First-principles data

According to DFT-PBEsol, CoZnTe₂ (space group R3m) (-3% uniaxial strain parallel to [11̄00]) has an a of 4.060 Å, a unit-cell parameter c of 20.39 Å, a ρ of 6.356 g/cm³, an average nearest-neighbor distance ⟨d_NN⟩ of 2.491 Å, a minimum first-shell distance around Te of 2.458 Å and a longest center-to-vertex distance in the Te coordination polyhedron of 2.625 Å.
At the PBE+D3(BJ) level, sodium bismuth sulfide (NaBiS₂) (space group P4/mmm) shows a formation enthalpy of -0.81 eV atom⁻¹.
According to rSCAN, La₂ScBiO₆ (space group Fm3̄m) (remark: doubtful: it includes the strain energy of another functional's geometry) has a formation enthalpy of -2.71 eV atom⁻¹.
According to DFT-PBEsol, CdHg₂Te₃ (space group C2) (+1.5% uniaxial strain parallel to [100]) has a longest center-to-vertex distance in the Cd coordination polyhedron of 2.921 Å and a mean strain normal to the load axis of -0.456 %.